First-principles data

| Formula | Symmetry | Case | Method | Result |
|---|---|---|---|---|
| InAl4P2N3 | R3m | - | r2SCAN | lowest zone-center optical phonon frequency (negative if imaginary) 61.78 cm^-1 |
| MgB2SeS3 | Cm | +2.25% biaxial strain in the (100) plane | HSE06 | lowest zone-center optical phonon frequency (negative if imaginary) 101.7 cm^-1 |
| AgSnGaF6 | P3 | +3% equibiaxial strain in (0001) | PBEsol | lowest zone-center optical phonon frequency (negative if imaginary) 65.32 cm^-1; direction-averaged optical dielectric constant 3.160; orientationally averaged refractive index in the long-wavelength limit 1.778; birefringence Δn (n_e − n_o) -0.106 |
| MoV2C2 | R-3m | using the ZrV2C2 cell parameters | r2SCAN | lowest zone-center optical phonon frequency (negative if imaginary) 143.3 cm^-1 |